Simulation summary

CCSD(T)//ωB97X-D3(BJ) run on the gas-phase dissociative ionization e⁻ + SnCl2(NH2) → SnCl2 + NH2⁺ + 2 e⁻ (remark: not checked against measurements) finished: thermochemical threshold energy at 0 K = 12.36 eV
ωB97M-V//r2SCAN+rVV10 run on amorphous SiO2 with 4.1 OH per 100 Å² of surface, reaction Ru(tmm)(CO)3 → Ru(tmm)(CO)2* + CO (Ru(tmm)(CO)3 = tricarbonyl(trimethylenemethane)ruthenium) at a full inhibitor layer of butyltrihydroxysilane (bound by Si(nBu)(OH)3 + H* → SiC4H11O2* + H2O; 2.8 per nm²), 1.45 nm² cell (remark: not checked against measurements; from a constrained structure, not a true saddle; one patch of a glass that a learned potential made; the slab has a lower form) finished: transition-state energy (relative to the separated reactants) = 2.19 eV, activation barrier (from the adsorbed state) = 2.96 eV, shift of the transition-state energy by the inhibitor (inhibited less uninhibited surface, each at its best site) = 1.36 eV
LDA on r2SCAN+rVV10 geometries run on wurtzite-phase AlN (0001) layer between two grounded Ru (0001) contacts, 12 cation planes thick, hcp Ru strained to fit the film, abrupt single-domain model (remark: the same calculation in r2SCAN+rVV10 missed its lab check; sensitive to the k-mesh; includes any change in the interface's bonding) finished: change in the electron barrier on polarization switching (pointing away from the electrode minus toward it) = -0.18 eV
r2SCAN+rVV10 run on α-AlF3(01-12) with one extra AlF3 formula unit, reaction Al* + F* + CH3SH(g) → Al(SCH3)* + HF(g) at the added Al atom (originally bonded to 5 F), 1.92 nm² cell (remark: not checked against measurements) finished: reaction energy of the ligand's uptake = 0.63 eV
ωB97M-V//ωB97X-D3(BJ) run on the gas-phase dissociative electron attachment e⁻ + HiPr-fmd → CH3CHNHCHNCH(CH3)2 + CH3⁻, parent molecule: N,N'-diisopropylformamidine (remark: not checked against measurements) finished: thermochemical threshold energy at 0 K = 3.42 eV
optB88-vdW//rev-vdW-DF2 run on step with initial state cyclo[CCCHCHCHCH]* and final state CCHCHCHCHC* on Ru (0001) (remark: the same calculation in rev-vdW-DF2 missed its lab check) finished: activation barrier from the adsorbed reactant = 0.84 eV
RPBE//rev-vdW-DF2 run on *Al(CH3)2Cl2 + *TaCl4 → *Ta(CH3)Cl4 + *Al(CH3)Cl2 on Al-terminated Al3Ta(110) (remark: this method puts whole depositions too far uphill; the program warned about an electronic state) finished: reaction energy (each species adsorbed separately) = 0.58 eV
PBE0-D3(BJ)/SMD//B3LYP-D4 run on Cl⁻-induced Ti–O bond scission in the TiO2 model cluster Ti(OH)3-OTi(OH)3 in water, 3 further explicit waters, etchant at 1 mol/L, a path on which the metal first binds the new group (remark: this method missed its lab check; the metal has fewer neighbors than in many solids, so may react far more easily than its film; the metal may hold too few waters; ωB97M-V's barriers on metals are below measured ones; forms with a further bridge, which can be much lower, were left out) finished: Gibbs energy barrier at 25 °C (largest rise from the reactants or any minimum reached first) = 65.4 kJ/mol, log10 of the Eyring rate per bond in s⁻¹ (25 °C, 1 mol/L of etchant) = 1.3
rev-vdW-DF2 run on atomic Si adsorbed on Ni/Si-terminated NiSi(111) precovered with 7.8 O per nm², 1.16 nm² cell (remark: the surface itself rearranges; the layer rearranges into a lower form than its reference; the layer has a lower arrangement that the search missed; the search may have missed a lower arrangement of the layer) finished: shortest bond from adsorbate Si to surface Si = 2.34 Å, shortest bond from adsorbate Si to surface Ni = 2.35 Å
PBEsol run on Pca2₁ ZrO2 with 6.25% Ga on cation sites, compensated by vacancies on 1.56% of O sites, (001) film at -2% biaxial strain, one quasi-random Zr30Ga2O63 cell, single domain, axis 1 the long one and 3 along the polarization as counted from fluorite (remark: not checked against measurements) finished: elastic constant C11 = 377 GPa, elastic constant C22 = 385 GPa, elastic constant C33 = 404 GPa, elastic constant C23 = 149 GPa, elastic constant C13 = 122 GPa, elastic constant C12 = 184 GPa
harmonic transition-state theory on rev-vdW-DF2 run on decomposition of adsorbed Al(Me-amd)Cl2 into adsorbed Al(Me-amd)Cl and one chlorine adatom on the Al/Ir-terminated (110) surface of IrAl, Me-amd: N,N'-dimethylacetamidinate (remark: this method missed its lab check on barriers) finished: log10 of the forward rate constant in s⁻¹ (200 °C) = 10.1, log10 of the forward rate constant in s⁻¹ (300 °C) = 10.7, log10 of the forward rate constant in s⁻¹ (400 °C) = 11.1, log10 of the backward rate constant in s⁻¹ (300 °C, per site at unit coverages) = 11.0, log10 of the reaction probability per collision from the gas (300 °C) = 0.0
HSE06 on r2SCAN geometries run on amorphous gallium zinc oxide with an atomic Ga:Zn ratio of 1:5, O atom (bonded to 3 Zn at 1.90 to 1.94 Å) (the lower in coupling of 2 such), defect-free, quenched sample 1 (remark: such values missed their lab check; a learned potential made the glass; the sign means little, as η is near 1) finished: quadrupole coupling C_Q of ¹⁷O = 2.50 MHz
RPBE on rescaled PBEsol geometries run on NiSi2, A step (close-packed, with a square microfacet) on the (111) surface, fluorite structure, unreconstructed, terrace ending in a whole Si-Ni-Si layer, one layer high, from the vicinal (335) surface with terraces 12.1 Å wide, lowest-energy edge termination in PBEsol at midway chemical potentials, whose least coordinated atom is Si with 5 neighbours, stoichiometric (remark: such dipoles came out smaller than the few measured ones) finished: step dipole moment per period (positive if it lowers the work function) = -0.246 D
PBEsol on r2SCAN geometries run on added Ru atom in a-HfO2, charge +2, mean over cells (remark: not checked against measurements; a learned potential made the glass; a lower path may be missing; a saddle is unconfirmed; an electronic state is unsure) finished: barrier to migrate 10 Å from its lowest site = 3.15 eV
r2SCAN+rVV10 run on otherwise H-terminated Si0.25Ge0.75(001)-(2×1), band of the umbrella of GeH3 bonded to Si (2 modes per cell) at the reacting site after the step Ge2H6(g) → GeH3* + GeH3* (at the two atoms of one dimer (bare Si and bare Si)), 2.5 nm² cell (remark: not checked against measurements; this method's intensities are noisy on Si and Ge, and weak ones by twofold or more; the product may have lower forms) finished: infrared intensity (per cell, field normal to the surface) = 150 km/mol
LAK on r2SCAN geometries run on glassy InGaZnO4, In atom (neighbours O at 2.12, 2.18, 2.21, 2.25, 2.33 and 2.48 Å; nearest metal Zn at 3.14 Å; 4.6 Å from the defect) at an O vacancy (charge +1; the missing O was bonded to 3 In and 1 Zn; nearest metals In at 2.1 Å, In at 2.3 Å, In at 2.4 Å, Zn at 2.4 Å and Zn at 3.0 Å) (remark: a learned potential made the glass; it may ionize in a larger cell; this form is never the stable one in HSE06) finished: net s spin on the atom (in its PAW sphere) = 0.008 electrons, net p spin on the atom (in its PAW sphere) = 0.004 electrons, net d spin on the atom (in its PAW sphere) = 0.001 electrons
r2SCAN run on tetragonal Cu2Sc (I4/mmm) (remark: not checked against measurements) finished: product ρλ of resistivity and mean free path (constant mean free path, along a) = 13.2 ×10⁻¹⁶ Ω m², product ρλ of resistivity and mean free path (constant mean free path, along c) = 15.9 ×10⁻¹⁶ Ω m², product ρλ of resistivity and mean free path (constant mean free path, averaged over directions) = 14.0 ×10⁻¹⁶ Ω m²
r2SCAN run on amorphous In-Ga-Zn-O (In:Ga:Zn = 5:1:3), O atom (bonded to 4 In; 3.05 Å from the defect) at an O vacancy holding one H (charge +1; as H on metal; the missing O was bonded to 3 In and 1 Zn; nearest metals In at 2.0 Å, In at 2.4 Å, In at 2.5 Å, Zn at 2.9 Å and In at 3.4 Å) (remark: such values missed their lab check; a learned potential made the glass; the structure isn't a minimum in HSE06) finished: quadrupole coupling C_Q of ¹⁷O = 3.20 MHz, field-gradient asymmetry η = 0.86
PBEsol run on supported Pt_4 cluster on bare ZrN(100), lowest form found, unreacted with the surface (remark: the same calculation in r2SCAN+rVV10 missed its lab check; the program warned about an electronic state) finished: binding energy per atom against free atoms (positive if bound) = 5.76 eV
scalar-relativistic r2SCAN run on Cd–Au pair (neutral atoms, isolated), lowest electronic state found, head-on collision, by centre-of-mass energy (remark: not checked against measurements) finished: distance of closest approach (at 1000 eV) = 0.754 Å, distance of closest approach (at 3000 eV) = 0.555 Å
optB88-vdW on rev-vdW-DF2 geometries run on bare Cu(100), ordered monolayer of the amine C4H11N (R-NH2 → RNH2*, R = butyl), 5.26 molecules per nm², 2 per cell (remark: not checked against measurements) finished: reaction energy per molecule (from the uncoated surface and the gas, negative if favourable) = -0.99 eV
PBEsol ΔSCF on HSE06 geometries run on model 2 of the SiO2/Si(001) interface, O atom (bonded to 2 Si at 1.59 to 1.60 Å with an angle of 168°; 1.5 Å from the defect's centre; 0.3 Å into the amorphous SiO2 from the interface) at a regular Si-Si bond with added H and Cl (charge 0; 1.0 Å into the Si from the interface) in a stack (remark: atoms' shifts narrowly missed their lab check; one small model of the interface) finished: core-level O 1s binding-energy shift (relative to the same atom without the defect) = 0.42 eV, initial-state part of the O 1s shift (relative to the same atom without the defect) = 0.33 eV, final-state (screening) part of the O 1s shift (relative to the same atom without the defect) = 0.09 eV
r2SCAN ΔSCF on r2SCAN+rVV10 geometries run on clean Ir(111) surface, C atom (bonded to 2 H and C, and to Ir of the surface) of intact adsorbed AlEt3, coverage 0.98 per nm² (remark: not checked against measurements; partly dissociated, with a bond stretched by over 18%) finished: core-level C 1s binding-energy shift (relative to C bonded to 2 H, C and Al in gaseous AlEt3, after adding the adsorbate-free surface's work function) = 0.10 eV, initial-state part of the C 1s shift (relative to C bonded to 2 H, C and Al in gaseous AlEt3, after adding the adsorbate-free surface's work function) = 2.94 eV, final-state (screening) part of the C 1s shift (relative to C bonded to 2 H, C and Al in gaseous AlEt3, after adding the adsorbate-free surface's work function) = -2.84 eV
scalar-relativistic ωB97M-V run on Ni–Au pair (neutral atoms, isolated), lowest electronic state found, relative to the separate atoms (remark: not checked against measurements) finished: interaction energy (1.4 Å apart) = 26.43 eV, interaction energy (1.5 Å apart) = 16.20 eV, interaction energy (1.6 Å apart) = 9.468 eV, interaction energy (1.8 Å apart) = 2.194 eV, interaction energy (2 Å apart) = -0.805 eV, interaction energy (2.2 Å apart) = -1.913 eV
CCSD(T)//ωB97X-D3(BJ) run on gas-phase dissociative electron attachment e⁻ + CMe4 → tBu⁻ + CH3, parent molecule: neopentane (remark: not checked against measurements) finished: thermochemical threshold energy at 0 K = 3.72 eV
B2GP-PLYP-D3(BJ)//ωB97X-D3(BJ) run on unimolecular decomposition of Ge(O)H2(g) to GeH2(g) and O(g) (remark: not checked against measurements) finished: bond dissociation energy at 0 K = 4.62 eV
PBEsol run on antipolar orthorhombic (Pbca) ZrO2 doped with 6.25 cat.% Ti, clamped to the polar phase's (001) plane at -1% biaxial strain, in its own lowest orientation, one quasi-random Zr30Ti2O64 cell (remark: not checked against measurements) finished: computed band gap (counting any defect levels) = 3.03 eV
scalar-relativistic CCSD(T) run on He–Ba pair (neutral atoms, isolated), lowest electronic state found, classical scattering by the repulsive part of the potential, by centre-of-mass energy (remark: not checked against measurements) finished: momentum-transfer cross section (at 100 eV) = 2.05 Å², momentum-transfer cross section (at 300 eV) = 1.01 Å², momentum-transfer cross section (at 1000 eV) = 0.395 Å², momentum-transfer cross section (at 3000 eV) = 0.148 Å²
HSE06 on r2SCAN geometries run on amorphous In-Ga-Zn-O (In:Ga:Zn = 1:2:1), O atom (bonded to 1 In and 2 Ga; 2.92 Å from the defect) at an O vacancy (charge +2; the missing O was bonded to 1 In and 2 Ga; nearest metals Ga at 2.1 Å, In at 2.4 Å, Ga at 2.5 Å, Ga at 3.2 Å and Ga at 3.4 Å) (remark: such values missed their lab check; a learned potential made the glass) finished: quadrupole coupling C_Q of ¹⁷O = 5.33 MHz
rev-vdW-DF2 run on tellurium vacancy in free-standing single-layer 2H-MoTe2 (remark: such values missed their lab check) finished: transition level above valence band (-1/-2) = 1.79 eV, transition level below conduction band (-1/-2) = -0.68 eV, transition level relative to the vacuum level (-1/-2) = -3.29 eV
ωB97M-V//PBE0-D3(BJ) run on gas-phase reaction Al(N(CH3)2)2I → AlH(N(CH3)2)I + CH3NCH2 (remark: this method missed its lab check on main-group barriers) finished: activation enthalpy at 298 K (one step) = 174.0 kJ/mol
HSE06 run on HfO2/SiO2 on Si(001) (model 2), Si atom (bonded to 4 Si at 2.35 to 2.38 Å; 1.7 Å into the Si from the Si/SiO2 interface at the channel's lower face) in a stack (remark: one small model of the interface) finished: intrinsic-atomic-orbital (IAO) charge of Si (ground state) = -0.11 e